Relaxed structures from a DFT study of Bi on Pt's site at the 1/2⟨110⟩ 60° dislocation in Pt (Fm-3m)

They can include metastable forms and reference structures, such as a clean host or a free molecule. Learned potentials proposed many of the starting structures, and made any amorphous part.

The defect in the dipole's cell (BiPt629), relaxed in PBEsol with the first 423 atoms held:
630
Lattice="42.2779 0 -0.6929 1.1936 27.1104 0.6847 0 0 8.3149" pbc="T T T"
Pt 40.86 10.074 -0.264
Pt 42.398 12.442 -0.335
Pt 39.259 14.587 -0.259
Pt 14.929 1.365 -0.198
Pt 39.349 7.726 -0.17
Pt 36.134 9.88 -0.16
Pt 37.696 12.225 -0.211
Pt 41.211 3.319 -0.053
Pt 37.839 5.403 -0.083
Pt 34.557 14.402 -0.139
Pt 34.724 0.798 -0.013
Pt 39.685 1.034 0.012
Pt 36.293 3.096 -0.031
Pt 32.961 19.008 -0.016
Pt 28.44 18.987 0.079
Pt 30.981 21.285 0.077
Pt 6.497 8.136 0.16
Pt 23.827 19.183 0.162
Pt 19.104 19.406 0.208
Pt 25.807 21.382 0.175
Pt 20.867 21.591 0.25
Pt 27.601 23.53 0.167
Pt 3.283 10.302 0.276
Pt 32.673 23.462 0.268
Pt 22.611 23.738 0.27
Pt 1.832 7.935 0.397
Pt 3.902 3.552 0.641
Pt 0.425 5.613 0.55
Pt 34.325 25.638 0.584
Pt 2.385 1.282 0.67
Pt 5.384 5.79 0.67
Pt 7.409 1.505 0.841
Pt 36.349 21.351 0.757
Pt 37.831 23.591 0.782
Pt 42.799 23.824 0.782
Pt 39.347 25.862 0.753
Pt 41.306 21.53 0.872
Pt 39.896 19.208 1.022
Pt 40.049 12.33 1.115
Pt 41.607 14.702 1.062
Pt 38.444 16.842 1.143
Pt 12.444 1.446 1.191
Pt 9.064 3.68 1.159
Pt 41.734 7.829 1.162
Pt 38.498 9.97 1.181
Pt 35.341 12.139 1.224
Pt 36.91 14.479 1.191
Pt 14.135 3.605 1.255
Pt 40.266 5.507 1.277
Pt 10.762 5.854 1.346
Pt 36.963 7.631 1.253
Pt 13.284 8.148 1.343
Pt 33.757 16.672 1.294
Pt 35.228 19.006 1.259
Pt 37.2 0.908 1.405
Pt 42.171 1.156 1.377
Pt 38.747 3.204 1.353
Pt 8.763 8.133 1.436
Pt 30.706 18.963 1.42
Pt 2.049 26.11 1.411
Pt 7.009 26.345 1.436
Pt 10.299 10.499 1.458
Pt 11.866 12.784 1.473
Pt 13.451 15.044 1.499
Pt 8.742 15.061 1.545
Pt 15.062 17.283 1.539
Pt 10.327 17.362 1.539
Pt 26.149 19.072 1.509
Pt 7.154 19.589 1.536
Pt 28.346 21.308 1.51
Pt 3.893 21.74 1.505
Pt 8.726 21.892 1.52
Pt 30.121 23.47 1.534
Pt 5.439 24.047 1.453
Pt 5.625 10.413 1.583
Pt 7.17 12.741 1.56
Pt 4.032 14.919 1.631
Pt 5.595 17.263 1.58
Pt 21.477 19.298 1.577
Pt 2.381 19.417 1.591
Pt 16.719 19.502 1.596
Pt 11.931 19.631 1.558
Pt 33.658 21.317 1.557
Pt 23.322 21.483 1.603
Pt 13.566 21.857 1.617
Pt 25.098 23.625 1.606
Pt 10.327 24.161 1.561
Pt 4.186 8.041 1.68
Pt 0.937 10.184 1.742
Pt 2.468 12.557 1.679
Pt 0.869 17.07 1.684
Pt 18.426 21.693 1.653
Pt 20.14 23.853 1.695
Pt 15.229 24.049 1.711
Pt 11.971 26.372 1.709
Pt 16.908 26.219 1.792
Pt 2.878 5.714 1.933
Pt 1.406 3.435 2.005
Pt 35.275 23.471 2.022
Pt 4.893 1.414 2.082
Pt 36.84 25.73 2.113
Pt 41.839 25.987 2.124
Pt 6.46 3.672 2.175
Pt 40.326 23.708 2.189
Pt 42.273 19.314 2.337
Pt 38.853 21.428 2.261
Pt 42.398 12.442 2.437
Pt 40.791 16.959 2.449
Pt 9.943 1.492 2.474
Pt 40.859 10.074 2.507
Pt 39.259 14.587 2.513
Pt 37.541 19.102 2.509
Pt 14.929 1.365 2.573
Pt 8.079 5.824 2.644
Pt 39.349 7.726 2.602
Pt 36.134 9.88 2.612
Pt 37.696 12.225 2.561
Pt 34.557 14.402 2.632
Pt 36.102 16.73 2.608
Pt 36.293 3.096 2.741
Pt 41.211 3.319 2.719
Pt 11.615 3.668 2.662
Pt 37.839 5.403 2.688
Pt 13.394 5.828 2.683
Pt 34.724 0.798 2.759
Pt 39.685 1.034 2.783
Pt 11.017 8.177 2.773
Pt 12.629 10.482 2.798
Pt 14.214 12.732 2.826
Pt 32.961 19.008 2.756
Pt 30.98 21.285 2.848
Pt 2.986 23.939 2.84
Pt 4.534 26.236 2.789
Pt 6.497 8.136 2.932
Pt 7.97 10.47 2.898
Pt 9.519 12.784 2.899
Pt 15.803 14.967 2.87
Pt 11.096 15.078 2.904
Pt 17.423 17.193 2.923
Pt 7.96 17.331 2.938
Pt 12.695 17.344 2.923
Pt 28.44 18.987 2.851
Pt 23.827 19.183 2.934
Pt 4.767 19.512 2.939
Pt 9.541 19.634 2.925
Pt 25.807 21.382 2.947
Pt 1.466 21.637 2.916
Pt 6.312 21.83 2.886
Pt 11.142 21.902 2.95
Pt 27.601 23.53 2.939
Pt 7.883 24.131 2.87
Pt 9.486 26.403 2.935
Pt 3.283 10.302 3.048
Pt 4.817 12.664 3.001
Pt 6.387 15.004 2.968
Pt 3.231 17.173 3.01
Pt 19.104 19.406 2.98
Pt 14.325 19.58 2.967
Pt 20.867 21.591 3.021
Pt 15.994 21.783 3.035
Pt 32.672 23.462 3.04
Pt 22.611 23.738 3.042
Pt 12.779 24.121 3.044
Pt 1.679 14.814 3.077
Pt 17.681 23.958 3.103
Pt 1.832 7.935 3.169
Pt 14.443 26.308 3.173
Pt 0.425 5.613 3.322
Pt 2.385 1.282 3.441
Pt 3.902 3.552 3.412
Pt 5.385 5.79 3.442
Pt 34.325 25.638 3.356
Pt 36.348 21.351 3.529
Pt 39.347 25.862 3.524
Pt 7.409 1.505 3.613
Pt 41.306 21.53 3.643
Pt 37.831 23.591 3.554
Pt 42.799 23.824 3.553
Pt 41.607 14.702 3.833
Pt 39.896 19.208 3.794
Pt 9.064 3.68 3.931
Pt 41.734 7.829 3.933
Pt 40.049 12.33 3.886
Pt 38.444 16.842 3.915
Pt 12.444 1.446 3.963
Pt 14.135 3.605 4.027
Pt 40.266 5.507 4.048
Pt 36.963 7.631 4.025
Pt 38.498 9.97 3.953
Pt 35.341 12.139 3.996
Pt 36.91 14.479 3.962
Pt 35.228 19.006 4.031
Pt 42.171 1.156 4.149
Pt 38.747 3.204 4.125
Pt 10.763 5.854 4.118
Pt 13.284 8.148 4.114
Pt 33.757 16.672 4.065
Pt 37.2 0.908 4.177
Pt 8.763 8.133 4.208
Pt 10.299 10.499 4.23
Pt 11.866 12.784 4.245
Pt 30.706 18.963 4.192
Pt 5.439 24.047 4.225
Pt 2.049 26.11 4.182
Pt 7.009 26.345 4.208
Pt 7.17 12.741 4.331
Pt 13.451 15.044 4.271
Pt 8.742 15.061 4.316
Pt 15.062 17.283 4.311
Pt 10.327 17.362 4.311
Pt 26.149 19.072 4.281
Pt 21.477 19.298 4.349
Pt 7.153 19.589 4.308
Pt 11.931 19.631 4.33
Pt 28.345 21.308 4.282
Pt 33.657 21.317 4.329
Pt 3.893 21.74 4.277
Pt 8.726 21.892 4.292
Pt 30.12 23.47 4.306
Pt 10.327 24.161 4.332
Pt 5.625 10.413 4.355
Pt 2.468 12.557 4.45
Pt 4.032 14.919 4.403
Pt 5.595 17.263 4.352
Pt 2.381 19.417 4.362
Pt 16.719 19.502 4.367
Pt 23.322 21.483 4.375
Pt 18.426 21.693 4.425
Pt 13.566 21.857 4.389
Pt 25.097 23.625 4.377
Pt 4.186 8.041 4.452
Pt 0.937 10.184 4.514
Pt 0.869 17.07 4.456
Pt 20.14 23.853 4.467
Pt 15.229 24.049 4.482
Pt 11.971 26.372 4.48
Pt 16.908 26.219 4.564
Pt 2.878 5.714 4.705
Pt 1.406 3.435 4.777
Pt 35.275 23.471 4.794
Pt 4.894 1.414 4.854
Pt 6.46 3.672 4.947
Pt 36.84 25.729 4.884
Pt 41.839 25.987 4.895
Pt 38.853 21.428 5.033
Pt 40.325 23.708 4.96
Pt 42.273 19.314 5.109
Pt 9.943 1.492 5.246
Pt 42.398 12.442 5.208
Pt 40.791 16.959 5.22
Pt 14.929 1.365 5.345
Pt 40.859 10.074 5.279
Pt 37.696 12.225 5.332
Pt 39.259 14.587 5.284
Pt 37.541 19.102 5.281
Pt 11.615 3.668 5.433
Pt 8.079 5.824 5.416
Pt 39.349 7.726 5.373
Pt 36.134 9.88 5.384
Pt 34.557 14.402 5.404
Pt 36.102 16.73 5.38
Pt 34.724 0.798 5.53
Pt 36.293 3.096 5.513
Pt 41.211 3.319 5.491
Pt 37.839 5.403 5.46
Pt 13.394 5.828 5.455
Pt 11.017 8.177 5.545
Pt 32.961 19.008 5.528
Pt 39.685 1.034 5.555
Pt 12.629 10.482 5.569
Pt 14.214 12.732 5.597
Pt 15.803 14.967 5.641
Pt 28.44 18.987 5.622
Pt 30.98 21.285 5.62
Pt 2.986 23.939 5.612
Pt 7.883 24.131 5.642
Pt 4.534 26.236 5.56
Pt 6.497 8.136 5.703
Pt 7.97 10.47 5.67
Pt 9.519 12.784 5.67
Pt 6.387 15.004 5.739
Pt 11.096 15.078 5.675
Pt 17.423 17.193 5.695
Pt 7.96 17.331 5.71
Pt 12.695 17.344 5.695
Pt 23.827 19.183 5.705
Pt 4.767 19.512 5.711
Pt 9.541 19.634 5.697
Pt 14.325 19.58 5.739
Pt 25.806 21.382 5.718
Pt 1.465 21.637 5.688
Pt 6.312 21.83 5.658
Pt 11.142 21.902 5.722
Pt 27.6 23.529 5.711
Pt 9.486 26.403 5.706
Pt 3.283 10.302 5.819
Pt 4.817 12.664 5.772
Pt 1.679 14.814 5.848
Pt 3.231 17.173 5.782
Pt 19.104 19.406 5.751
Pt 20.867 21.591 5.793
Pt 15.994 21.783 5.807
Pt 32.672 23.462 5.812
Pt 22.61 23.738 5.813
Pt 12.779 24.121 5.815
Pt 1.832 7.935 5.94
Pt 17.68 23.958 5.875
Pt 14.443 26.308 5.944
Pt 0.425 5.613 6.093
Pt 34.325 25.638 6.127
Pt 2.385 1.282 6.213
Pt 3.902 3.552 6.184
Pt 5.385 5.79 6.213
Pt 36.348 21.351 6.3
Pt 37.831 23.591 6.326
Pt 42.799 23.824 6.325
Pt 39.347 25.862 6.296
Pt 7.409 1.505 6.384
Pt 41.306 21.53 6.415
Pt 41.607 14.702 6.605
Pt 39.896 19.208 6.565
Pt 12.444 1.446 6.735
Pt 9.064 3.68 6.702
Pt 41.734 7.829 6.705
Pt 38.498 9.97 6.725
Pt 40.049 12.33 6.658
Pt 36.91 14.479 6.734
Pt 38.444 16.842 6.686
Pt 14.135 3.605 6.798
Pt 40.266 5.507 6.82
Pt 36.963 7.631 6.797
Pt 35.341 12.139 6.768
Pt 33.757 16.672 6.837
Pt 35.228 19.006 6.802
Pt 37.2 0.908 6.948
Pt 42.171 1.156 6.921
Pt 38.747 3.204 6.897
Pt 10.762 5.854 6.889
Pt 13.284 8.148 6.886
Pt 8.763 8.133 6.98
Pt 10.299 10.499 7.002
Pt 11.866 12.784 7.017
Pt 13.451 15.044 7.042
Pt 30.706 18.962 6.963
Pt 3.893 21.74 7.048
Pt 5.439 24.047 6.996
Pt 2.049 26.11 6.954
Pt 7.009 26.345 6.979
Pt 5.625 10.413 7.126
Pt 7.17 12.741 7.103
Pt 8.742 15.061 7.088
Pt 5.595 17.263 7.123
Pt 15.062 17.283 7.083
Pt 10.327 17.362 7.083
Pt 26.149 19.072 7.053
Pt 21.477 19.298 7.12
Pt 2.381 19.417 7.134
Pt 16.719 19.502 7.139
Pt 7.153 19.589 7.08
Pt 11.931 19.631 7.101
Pt 28.345 21.308 7.054
Pt 33.657 21.317 7.101
Pt 23.322 21.483 7.147
Pt 8.726 21.892 7.063
Pt 30.12 23.47 7.078
Pt 25.097 23.625 7.149
Pt 10.327 24.161 7.104
Pt 4.186 8.041 7.224
Pt 2.468 12.557 7.222
Pt 4.032 14.919 7.174
Pt 0.869 17.07 7.227
Pt 18.426 21.693 7.196
Pt 13.566 21.857 7.16
Pt 20.14 23.853 7.239
Pt 0.937 10.184 7.286
Pt 15.229 24.049 7.254
Pt 16.908 26.219 7.336
Pt 11.971 26.372 7.252
Pt 1.406 3.435 7.549
Pt 2.878 5.714 7.477
Pt 4.893 1.414 7.625
Pt 35.275 23.471 7.566
Pt 6.46 3.672 7.718
Pt 40.325 23.708 7.732
Pt 36.84 25.729 7.656
Pt 41.839 25.987 7.667
Pt 38.853 21.428 7.804
Pt 42.273 19.314 7.88
Pt 9.943 1.492 8.018
Pt 40.791 16.959 7.992
Pt 37.541 19.102 8.053
Pt 11.615 3.668 8.205
Pt 8.079 5.824 8.187
Pt 13.393 5.828 8.227
Pt 36.102 16.73 8.152
Pt 11.017 8.177 8.317
Pt 12.629 10.482 8.341
Pt 4.533 26.236 8.332
Pt 7.97 10.47 8.442
Pt 14.214 12.732 8.369
Pt 9.519 12.784 8.442
Pt 15.803 14.967 8.413
Pt 11.096 15.078 8.447
Pt 6.312 21.83 8.429
Pt 2.986 23.939 8.384
Pt 7.883 24.131 8.414
Pt 4.817 12.664 8.544
Pt 6.387 15.004 8.511
Pt 17.423 17.193 8.467
Pt 7.96 17.331 8.482
Pt 12.695 17.344 8.467
Pt 4.767 19.512 8.483
Pt 9.541 19.634 8.468
Pt 14.325 19.58 8.511
Pt 1.465 21.637 8.46
Pt 11.142 21.902 8.493
Pt 9.485 26.403 8.478
Pt 1.679 14.814 8.62
Pt 3.231 17.173 8.554
Pt 15.994 21.783 8.578
Pt 17.68 23.958 8.647
Pt 12.779 24.121 8.587
Pt 14.443 26.308 8.716
Pt 24.829 0.906 -0.382
Pt 29.771 0.758 -0.287
Pt 26.525 3.048 -0.315
Pt 28.187 5.266 -0.205
Pt 23.311 5.441 -0.239
Pt 25.014 7.631 -0.194
Pt 31.412 2.976 -0.14
Pt 33.015 5.247 -0.097
Pt 29.843 7.505 -0.148
Pt 34.585 7.554 -0.114
Pt 31.412 9.782 -0.117
Pt 26.667 9.853 -0.11
Pt 28.277 12.094 -0.072
Pt 32.986 12.083 -0.123
Pt 23.566 12.316 -0.045
Pt 29.863 14.356 -0.05
Pt 25.17 14.514 0.015
Pt 31.43 16.643 -0.038
Pt 20.485 14.747 0.067
Pt 26.772 16.731 0.054
Pt 22.109 16.969 0.122
Pt 29.295 25.684 0.23
Pt 24.324 25.874 0.274
Pt 19.375 26.111 0.373
Pt 27.298 0.814 1.016
Pt 22.355 1.016 1.037
Pt 17.402 1.256 1.139
Pt 28.961 3.008 1.145
Pt 24.053 3.159 1.074
Pt 19.113 3.389 1.144
Pt 25.759 5.301 1.123
Pt 30.6 5.234 1.242
Pt 20.847 5.536 1.163
Pt 15.922 5.75 1.244
Pt 27.459 7.551 1.202
Pt 22.572 7.73 1.193
Pt 32.251 0.737 1.26
Pt 33.851 3.01 1.323
Pt 35.423 5.311 1.308
Pt 32.205 7.508 1.27
Pt 17.884 7.949 1.263
Pt 29.047 9.802 1.272
Pt 33.773 9.814 1.255
Pt 24.29 9.998 1.26
Pt 19.608 10.171 1.307
Pt 30.635 12.068 1.292
Pt 25.927 12.192 1.33
Pt 32.211 14.36 1.293
Pt 14.955 10.409 1.37
Pt 21.231 12.4 1.369
Pt 16.556 12.638 1.413
Pt 27.518 14.416 1.37
Pt 22.826 14.627 1.43
Pt 29.101 16.661 1.395
Pt 18.147 14.862 1.469
Pt 24.442 16.845 1.478
Pt 19.77 17.085 1.528
Pt 26.805 25.765 1.616
Pt 31.796 25.644 1.723
Pt 21.846 25.99 1.711
Pt 24.824 0.905 2.391
Pt 29.768 0.76 2.483
Pt 19.868 1.126 2.472
Pt 26.51 3.065 2.471
Pt 21.56 3.249 2.487
Pt 23.262 5.395 2.529
Pt 31.408 2.978 2.631
Pt 16.632 3.506 2.585
Pt 28.174 5.274 2.571
Pt 18.399 5.646 2.587
Pt 29.821 7.51 2.635
Bi 25.011 7.631 2.599
Pt 20.229 7.834 2.619
Pt 32.988 12.084 2.649
Pt 33.012 5.248 2.673
Pt 34.583 7.553 2.656
Pt 15.569 8.062 2.684
Pt 31.411 9.784 2.655
Pt 26.692 9.897 2.663
Pt 21.948 10.055 2.675
Pt 17.28 10.296 2.719
Pt 28.293 12.127 2.702
Pt 23.573 12.294 2.737
Pt 29.869 14.37 2.722
Pt 31.431 16.645 2.735
Pt 18.895 12.519 2.774
Pt 25.171 14.511 2.788
Pt 20.486 14.743 2.837
Pt 26.771 16.733 2.826
Pt 22.109 16.966 2.893
Pt 29.295 25.685 3.001
Pt 24.322 25.871 3.046
Pt 19.371 26.108 3.145
Pt 27.296 0.813 3.783
Pt 22.353 1.014 3.81
Pt 17.404 1.257 3.915
Pt 28.962 3.008 3.916
Pt 24.048 3.156 3.851
Pt 19.116 3.391 3.919
Pt 25.758 5.299 3.941
Pt 20.85 5.538 3.942
Pt 32.251 0.738 4.03
Pt 30.6 5.235 4.013
Pt 15.923 5.751 4.017
Pt 32.205 7.509 4.038
Pt 27.462 7.553 4.021
Pt 22.573 7.735 4.013
Pt 17.884 7.949 4.03
Pt 29.048 9.803 4.048
Pt 33.773 9.814 4.027
Pt 33.852 3.01 4.094
Pt 35.423 5.311 4.079
Pt 24.288 9.997 4.077
Pt 19.608 10.172 4.078
Pt 14.955 10.409 4.141
Pt 30.636 12.068 4.066
Pt 25.925 12.189 4.109
Pt 21.231 12.401 4.139
Pt 27.517 14.412 4.145
Pt 32.212 14.36 4.067
Pt 16.556 12.638 4.183
Pt 22.826 14.627 4.199
Pt 18.147 14.863 4.24
Pt 29.1 16.659 4.169
Pt 24.442 16.844 4.249
Pt 19.77 17.086 4.298
Pt 26.805 25.764 4.387
Pt 31.795 25.645 4.493
Pt 21.845 25.989 4.484
Pt 24.827 0.904 5.163
Pt 19.885 1.139 5.245
Pt 29.772 0.758 5.253
Pt 26.526 3.046 5.255
Pt 21.597 3.28 5.261
Pt 28.187 5.266 5.347
Pt 23.311 5.441 5.303
Pt 31.413 2.976 5.401
Pt 16.638 3.507 5.357
Pt 33.016 5.248 5.443
Pt 18.404 5.649 5.359
Pt 29.842 7.507 5.42
Pt 25.012 7.636 5.388
Pt 34.585 7.554 5.427
Pt 20.213 7.84 5.404
Pt 31.412 9.783 5.428
Pt 26.667 9.853 5.432
Pt 32.987 12.084 5.421
Pt 15.568 8.061 5.455
Pt 21.939 10.068 5.452
Pt 17.278 10.297 5.49
Pt 28.277 12.094 5.474
Pt 23.566 12.312 5.521
Pt 18.893 12.523 5.545
Pt 29.863 14.356 5.494
Pt 31.43 16.643 5.506
Pt 25.17 14.511 5.561
Pt 20.485 14.749 5.607
Pt 26.771 16.729 5.598
Pt 22.109 16.969 5.664
Pt 29.295 25.683 5.772
Pt 24.323 25.872 5.818
Pt 19.374 26.111 5.918
Pt 27.306 0.8 6.556
Pt 22.361 1.021 6.581
Pt 24.063 3.171 6.62
Pt 17.411 1.259 6.684
Pt 28.97 3.003 6.688
Pt 19.128 3.395 6.689
Pt 25.755 5.336 6.692
Pt 20.866 5.545 6.71
Pt 32.252 0.737 6.803
Pt 30.609 5.229 6.785
Pt 15.922 5.75 6.788
Pt 27.426 7.549 6.767
Pt 32.22 7.508 6.811
Pt 22.607 7.737 6.761
Pt 17.871 7.949 6.804
Pt 29.04 9.791 6.818
Pt 33.775 9.816 6.798
Pt 24.296 9.96 6.824
Pt 30.631 12.063 6.836
Pt 32.209 14.358 6.838
Pt 33.853 3.01 6.866
Pt 35.424 5.312 6.851
Pt 19.603 10.179 6.85
Pt 14.955 10.409 6.913
Pt 25.921 12.175 6.877
Pt 21.225 12.409 6.912
Pt 27.515 14.404 6.915
Pt 29.1 16.655 6.939
Pt 16.556 12.639 6.956
Pt 22.822 14.643 6.972
Pt 18.147 14.864 7.012
Pt 24.443 16.849 7.021
Pt 19.771 17.087 7.071
Pt 26.804 25.763 7.159
Pt 31.795 25.645 7.265
Pt 21.848 25.993 7.255
Pt 19.886 1.139 8.016
Pt 21.598 3.28 8.031
Pt 16.636 3.507 8.127
Pt 18.401 5.647 8.129
Pt 20.211 7.836 8.149
Pt 15.568 8.061 8.228
Pt 21.94 10.068 8.214
Pt 17.279 10.296 8.264
Pt 18.893 12.521 8.318

The defect in the perfect supercell (BiPt242), relaxed in PBEsol with the first 39 atoms held:
243
Lattice="21.6026 0 1.3858 12.0015 20.3671 1.3858 0 0 8.3149" pbc="T T T"
Pt 7.201 6.789 1.386
Pt 8.801 9.052 1.386
Pt 8.001 4.526 2.772
Pt 9.601 6.789 2.772
Pt 6.401 9.052 2.772
Pt 11.201 9.052 2.772
Pt 17.602 11.315 2.772
Pt 22.403 11.315 2.772
Pt 19.202 13.578 2.772
Pt 20.803 15.841 2.772
Pt 7.201 6.789 4.157
Pt 8.801 9.052 4.157
Pt 20.002 11.315 4.157
Pt 24.803 11.315 4.157
Pt 21.603 13.578 4.157
Pt 8.001 4.526 5.543
Pt 9.601 6.789 5.543
Pt 6.401 9.052 5.543
Pt 11.201 9.052 5.543
Pt 17.602 11.315 5.543
Pt 22.403 11.315 5.543
Pt 19.202 13.578 5.543
Pt 20.803 15.841 5.543
Pt 7.201 6.789 6.929
Pt 8.801 9.052 6.929
Pt 20.002 11.315 6.929
Pt 24.803 11.315 6.929
Pt 21.603 13.578 6.929
Pt 8.001 4.526 8.315
Pt 9.601 6.789 8.315
Pt 6.401 9.052 8.315
Pt 11.201 9.052 8.315
Pt 17.602 11.315 8.315
Pt 22.403 11.315 8.315
Pt 19.202 13.578 8.315
Pt 20.803 15.841 8.315
Pt 20.002 11.315 9.701
Pt 24.803 11.315 9.701
Pt 21.603 13.578 9.701
Pt 0.054 -0.001 0.021
Pt 2.44 -0.001 1.396
Pt 7.209 0.001 1.384
Pt 11.989 -0.001 1.381
Pt 16.748 0 1.406
Pt 4.011 2.267 1.386
Pt 8.803 2.266 1.384
Pt 13.595 2.264 1.383
Pt 18.384 2.314 1.404
Pt 5.602 4.529 1.386
Pt 10.401 4.528 1.384
Pt 15.199 4.533 1.383
Pt 11.999 6.79 1.384
Pt 16.799 6.803 1.383
Pt 13.599 9.053 1.384
Pt 10.401 11.309 1.385
Pt 15.204 11.314 1.384
Pt 12.005 13.564 1.383
Pt 13.605 15.834 1.385
Pt 4.83 0 2.77
Pt 9.597 0 2.769
Pt 14.36 0.001 2.782
Pt 19.205 -0.002 2.789
Pt 1.605 2.261 2.77
Pt 6.408 2.268 2.771
Pt 11.196 2.266 2.769
Pt 15.986 2.275 2.772
Pt 20.803 2.265 2.769
Pt 3.2 4.527 2.771
Pt 12.798 4.529 2.769
Pt 22.403 4.527 2.771
Pt 17.588 4.565 2.781
Pt 4.801 6.79 2.772
Pt 14.397 6.794 2.768
Pt 19.203 6.801 2.771
Pt 24.005 6.791 2.771
Pt 15.999 9.059 2.77
Pt 20.805 9.054 2.772
Pt 25.604 9.052 2.772
Pt 7.999 11.313 2.772
Pt 12.804 11.308 2.77
Pt 27.202 11.311 2.772
Pt 9.601 13.566 2.772
Pt 14.407 13.573 2.769
Pt 24 13.576 2.772
Pt 28.8 13.57 2.772
Pt 11.216 15.801 2.783
Pt 16.006 15.838 2.77
Pt 25.598 15.836 2.771
Pt 30.402 15.822 2.772
Pt 12.82 18.091 2.775
Pt 17.609 18.102 2.769
Pt 22.398 18.101 2.77
Pt 27.188 18.096 2.772
Pt 32.026 18.051 2.793
Pt 2.443 -0.001 4.142
Pt 7.205 0 4.157
Pt 11.972 0 4.156
Pt 16.784 0.007 4.154
Pt 4.01 2.267 4.155
Pt 8.802 2.265 4.157
Pt 13.587 2.269 4.155
Pt 18.391 2.281 4.153
Pt 5.601 4.529 4.156
Pt 10.4 4.528 4.157
Pt 15.191 4.537 4.154
Pt 19.999 4.532 4.156
Pt 11.999 6.789 4.157
Pt 16.792 6.817 4.156
Pt 21.604 6.79 4.157
Pt 13.601 9.05 4.157
Pt 18.404 9.06 4.157
Pt 23.204 9.052 4.157
Pt 10.399 11.307 4.157
Pt 15.203 11.317 4.157
Pt 12.011 13.55 4.156
Pt 16.804 13.578 4.157
Pt 26.402 13.577 4.156
Pt 13.613 15.83 4.157
Pt 18.404 15.839 4.157
Pt 23.203 15.838 4.157
Pt 28.004 15.841 4.156
Pt 15.217 18.098 4.156
Pt 20.002 18.102 4.156
Pt 24.794 18.1 4.157
Pt 29.605 18.104 4.152
Pt 12.02 20.36 4.155
Pt 0.055 -0.001 5.517
Pt 4.814 0.001 5.545
Pt 9.593 -0.001 5.543
Pt 14.362 0.001 5.528
Pt 19.2 0.001 5.52
Pt 1.615 2.271 5.539
Pt 6.405 2.266 5.543
Pt 11.194 2.265 5.543
Pt 15.984 2.276 5.534
Pt 20.801 2.263 5.543
Pt 3.206 4.532 5.541
Pt 12.798 4.529 5.543
Pt 22.402 4.526 5.541
Pt 17.587 4.566 5.527
Pt 4.804 6.792 5.542
Pt 14.397 6.794 5.544
Pt 19.203 6.801 5.541
Pt 24.004 6.791 5.543
Pt 15.999 9.059 5.543
Pt 20.805 9.054 5.542
Pt 25.604 9.053 5.543
Pt 7.999 11.313 5.542
Pt 12.804 11.307 5.543
Pt 27.202 11.315 5.543
Pt 9.601 13.566 5.541
Pt 14.407 13.573 5.544
Pt 24.003 13.577 5.543
Pt 28.802 13.578 5.542
Pt 11.216 15.801 5.529
Pt 16.006 15.838 5.543
Pt 25.604 15.84 5.542
Pt 30.408 15.835 5.541
Pt 12.818 18.091 5.538
Pt 17.607 18.101 5.543
Pt 22.395 18.099 5.542
Pt 27.199 18.106 5.54
Pt 32.016 18.086 5.542
Pt 2.421 0.004 6.926
Pt 7.205 0 6.928
Pt 11.989 -0.001 6.929
Pt 16.748 0.001 6.902
Pt 4.01 2.269 6.928
Pt 8.801 2.265 6.929
Pt 13.594 2.264 6.928
Pt 18.38 2.316 6.902
Pt 5.604 4.53 6.928
Pt 10.401 4.528 6.929
Pt 15.198 4.532 6.926
Pt 20.004 4.545 6.924
Pt 11.999 6.79 6.929
Pt 16.799 6.803 6.93
Pt 21.606 6.797 6.927
Pt 13.599 9.052 6.929
Pt 18.402 9.058 6.928
Pt 23.204 9.056 6.928
Pt 10.401 11.309 6.928
Pt 15.204 11.314 6.929
Pt 12.005 13.564 6.929
Pt 16.804 13.577 6.93
Pt 26.402 13.576 6.928
Pt 13.605 15.834 6.928
Pt 18.403 15.839 6.929
Pt 23.202 15.839 6.928
Pt 28.003 15.84 6.926
Pt 15.208 18.103 6.928
Pt 20 18.101 6.929
Pt 24.792 18.1 6.926
Pt 29.604 18.102 6.926
Pt 4.813 0.001 8.312
Pt 9.597 0 8.314
Bi 19.203 -0.001 8.312
Pt 1.616 2.272 8.316
Pt 6.406 2.265 8.314
Pt 11.199 2.265 8.313
Pt 15.996 2.267 8.311
Pt 20.834 2.308 8.312
Pt 3.207 4.532 8.315
Pt 12.801 4.527 8.313
Pt 17.598 4.548 8.312
Pt 22.424 4.557 8.313
Pt 4.804 6.792 8.316
Pt 14.399 6.791 8.313
Pt 19.204 6.801 8.314
Pt 24.012 6.803 8.315
Pt 15.999 9.056 8.314
Pt 20.805 9.057 8.315
Pt 25.604 9.053 8.315
Pt 7.999 11.311 8.314
Pt 12.804 11.31 8.314
Pt 27.202 11.31 8.313
Pt 9.599 13.566 8.313
Pt 14.405 13.575 8.314
Pt 23.999 13.576 8.313
Pt 28.8 13.57 8.312
Pt 11.206 15.818 8.313
Pt 16.002 15.84 8.314
Pt 25.597 15.835 8.312
Pt 30.401 15.822 8.31
Pt 12.808 18.1 8.314
Pt 17.605 18.102 8.314
Pt 22.397 18.102 8.314
Pt 27.187 18.096 8.309
Pt 32.023 18.052 8.29
Pt 20.005 4.545 9.702
Pt 21.607 6.797 9.701
Pt 18.403 9.058 9.7
Pt 23.205 9.057 9.702
Pt 16.804 13.578 9.7
Pt 26.395 13.565 9.699
Pt 18.403 15.839 9.7
Pt 23.2 15.838 9.7
Pt 27.982 15.81 9.698
Pt 15.21 18.103 9.698
Pt 20.002 18.102 9.699
Pt 24.794 18.099 9.699
Pt 29.572 18.058 9.698
Pt 26.383 20.364 9.699
